Calculated properties

[r²SCAN] Bi4 K1 O12 Rb3 (P4/mmm): K0 = 105 GPa
[r²SCAN] Mg2FeH6 (Fm-3m): mass density = 2.88 g/cc, decomposition energy ΔEd (compound minus competing phases) = -132 meV atom⁻¹, cohesion energy = 2.78 eV per atom; vs measured: density 2.72 g/cm³
[time-dependent r2SCAN] B2 C4 W5 (P63/mmc): main peak position of the TDDFT energy-loss function = 27.6 eV
[HSE06] Re1 S1 Te1 (F-43m): calculated smallest valence-to-conduction band separation at the same k-point = 1.17 eV
[HSE06+D3] InS (P63/mmc): net spin moment = 0.00 μB/atom
[r2SCAN+U] LaMoO3 (R-3): net spin moment = 0.00 μB/atom
[r²SCAN] Ge2 Mg2 Pd1 Zn1 (P-4m2): mass density = 5.78 g/cc, decomposition energy ΔEd (compound minus competing phases) = 46 meV atom⁻¹, electronic density of states at the Fermi level N(EF) = 0.28 per eV per atom
[r2SCAN+D4] molybdenum sulfoselenide (P-3m1): net spin moment = 0.00 μB/atom
[HSE06] BaCu2O4 (Fmmm), temperature: 300: c-axis κl at room temperature obtained by solving the BTE at the HSE06 level = 4.61 W/m-K
[GGA-PBEsol] In1 P1 Rh2 (Pmmn): ρ(300 K) = 14.9 μΩ-cm
[HSE06+D3] CuZnAuSiTe4 (I-4): volume per atom = 26.7 Å³/atom
[r2SCANh] N1 O3 S4 Ta1 Zr3 (P21): calculated VBM–CBM gap = 3.06 eV
[GGA-PBEsol] (1 1 0)-oriented Ag4 Ba1 Cd1 surface (Cmmm): surface formation energy = 0.72 J/m^2
[r²SCAN] HfTaO3N (Cm): formation enthalpy = -2.89 eV per atom
[r2SCAN+rVV10] Cr1 Mo1 S2 Se2 (P-6m2): volume per atom = 19.0 Å³/atom
[Boltzmann equation in PET-MAD, on a structure that the potential relaxed and DFT didn't] CdZnP4 (P212121), temperature: 300: fractional contribution of the wave-like channel to κph at room temperature from the BTE using a machine-learning potential (MLP) = 1.31 %, relative contribution of four-phonon processes to the scattering of heat-carrying modes at room temperature, from the Boltzmann transport equation with a machine-learned potential = 6.9 %, phonon MFP at 50% of cumulative κL at room temperature from the Boltzmann transport equation with an MLIP = 215.0 nm, a-axis lattice thermal conductivity at room temperature (BTE, machine-learned potential) = 7.58 W/m-K, MLIP-based phonon thermal conductivity in the b direction at room temperature from Boltzmann transport theory = 6.85 W/m-K, κL along c at room temperature (MLIP-BTE) = 7.36 W/m-K